Simulation summary

1. clean TiN(100) surface, reaction Ru(PhEt)(Et-chd) → Ru(PhEt)* + Et-chd* (Ru(PhEt)(Et-chd) = (1-ethyl-1,4-cyclohexadiene)(ethylbenzene)ruthenium) at a full inhibitor layer of butanal (bound by butanal → C4H7O* + ½ H2; 5.6 per nm²), less one molecule per cell,, surface cell area 1.78 nm², p = 10 Pa: transition-state theory on optB88-vdW//r2SCAN+rVV10 (remark: not checked against measurements; a structure isn't fully relaxed; from a constrained structure, not a true saddle; the final products' energy is unknown; with estimated vibrations) log10(r_net / s⁻¹) per site at 150 °C, competing reactions neglected -52.1, log10(r_net / s⁻¹) per site at 250 °C, competing reactions neglected -42.4, log10(r_net / s⁻¹) per site at 350 °C, competing reactions neglected -35.8
2. (101) face of alpha-cristobalite SiO2 carrying 4.9 hydroxyls per square nanometre as single silanols, C atom (in a molecule with no bond to the surface; bonded to H and 2 C) of intact adsorbed 2,2,6,6-tetramethyl-3,5-heptanedione (enol), at a coverage of 0.61/nm²: r2SCAN ΔSCF on r2SCAN+rVV10 geometries (remark: its lab check passed, but had no case like this) C 1s binding energy (referenced to the vacuum level of the adsorbate-free surface, calibrated to one measured line) 290.20 eV
3. monoclinic HfO2 (P21/c), interstitial H next to interstitial H, net spin 1 μB at charge +1 and 0 μB at charge 0, in a metastable form at charge +1: DD-r2SCAN (remark: one charge is never the lowest (negative U)) total mass-weighted distortion ΔQ (+1/0) 4.13 amu^½ Å, largest atom displacement on changing charge state, +1/0 0.80 Å
4. Si32P4O74 model of phosphosilicate glass with one phosphorus atom per eight silicon atoms, one NH3 molecule, limiting constriction of one cell, 8 Si/1 P/9 O ring, centered 1.62 Å from the closest atom of the pristine network, d_min(N–Si) = 1.88 Å: transition-state theory on r2SCAN+rVV10 (remark: not checked against measurements; the glass is a bond-switching model; a lower path may be missing; uncertain by an order of magnitude or more; a real film may be far more permeable) decimal logarithm of the permeability P (mol m⁻¹ s⁻¹ Pa⁻¹) of that simulation cell in the dilute-gas limit at 200 °C -21.2, decimal logarithm of the permeability P (mol m⁻¹ s⁻¹ Pa⁻¹) of that simulation cell in the dilute-gas limit at 400 °C -19.7, decimal logarithm of the permeability P (mol m⁻¹ s⁻¹ Pa⁻¹) of that simulation cell in the dilute-gas limit at 900 °C -18.1
5. Ta- and N-doped o-HfO2 (Pca2₁), Ta on 3.12% of cation sites and N on 1.56% of anion sites, 0 GPa, Hf31TaO63N quasirandom supercell, single configuration, single domain, 1-axis on the long axis, 3-axis on the polarization vector as defined from cubic fluorite: r2SCAN+rVV10 (remark: not checked against measurements) stiffness coefficient C44 99 GPa, stiffness coefficient C55 100 GPa, stiffness coefficient C66 142 GPa
6. IrIn2 (Fddd), relaxed using the r2SCAN functional, a the shortest axis and c the longest: r2SCAN + spin-orbit coupling G/A (ballistic) across (111) 0.505 ×10¹⁵ S/m²
7. gas-phase dissociative ionization e⁻ + AlBr3(SMe2) → AlBr2(SMe2)⁺ + Br + 2 e⁻: B2GP-PLYP-D3(BJ)//ωB97X-D3(BJ) (remark: not checked against measurements) 0 K thermochemical limit for the reaction 10.40 eV
8. Ru(CH2CHCHCH2)(PhEt) adsorbed on Ru(0001) precovered with 10.1 H per nm², 1.59 nm² cell, PhEt: ethylbenzene: rev-vdW-DF2 (remark: this method missed its lab check on clean surfaces; the search may have missed a lower arrangement of the layer) Ead (negative = bound) -2.84 eV, shift in adsorption energy vs. the clean surface (positive if weaker) 0.55 eV
9. anatase-phase TiO2 in which germanium replaces 4 of the titanium atoms in 8 formula units, one special quasirandom structure, stress-free: PBEsol (remark: the same calculation in r2SCAN+rVV10 missed its lab check; these methods wrongly put other TiO2 phases below rutile) energy difference ΔE relative to the rutile structure 49.0 meV per formula unit
10. Hf3Ni7 (P-1), relaxed using the r2SCAN functional, a the shortest axis and c the longest: LAK + Boltzmann transport with a constant mean free path (remark: the same calculation in r2SCAN missed its lab check) apparent carrier density 1/(e·abs(⟨RH⟩)) at 295 K 3.51 ×10²² cm⁻³, ratio of Hall mobility to mean free path (in nm) at 295 K 0.806 cm²/Vs
11. Al (Fm-3m), interstitial H at the intrinsic stacking fault on (111): RPBE on rescaled r2SCAN geometries (VASP) (remark: not checked against measurements) defect–fault interaction energy at the energetically preferred fault site, negative if attractive -0.030 eV, segregation energy at the lowest-energy site near the fault (negative = bound) -0.030 eV
12. single Pd atom on freestanding GaS monolayer with one S vacancy in the top S layer: rev-vdW-DF2 on r2SCAN+rVV10 geometries (remark: not checked against measurements; from below, a trap on the path costs more to leave) permeation barrier through the sheet from the upper side, relative to the adsorption site where the atom lands 2.82 eV, crossing barrier from the lower face to the upper face, with the landed adatom as initial state 0.47 eV
13. InP, Ir_In, overall spin moment 1 μB when the defect charge is +1, 2 μB when it is 0: r2SCAN (remark: the spin is unsure; this method missed its lab check) (+1/0) donor level above the valence band 0.57 eV, (+1/0) donor level below the conduction band 0.46 eV
14. isolated Fe⁰–Y⁰ atom pair, most stable electronic state found, E = 0 for the dissociated atoms: scalar-relativistic MP2 (remark: not checked against measurements; far from CCSD(T), as second order isn't enough) V(r = 1.2 Å) 30.24 eV, V(r = 1.3 Å) 14.68 eV
15. Σ11 (110) twist grain boundary in bcc Ta: r2SCAN (remark: this method missed its lab check) grain boundary energy per unit area 0.707 J m-2, area-normalized excess volume 0.09 Å
16. amorphous phase of In-Ga-Zn-O with 3:1:2 cation stoichiometry, O atom (bonded to 1 In, 2 Ga and 1 Zn at 1.87 to 2.63 Å), pristine structure from quench run 4: r2SCAN (remark: such values missed their lab check; a learned potential made the glass) oxygen-17 quadrupolar coupling C_Q 4.27 MHz, quadrupole asymmetry parameter η 0.35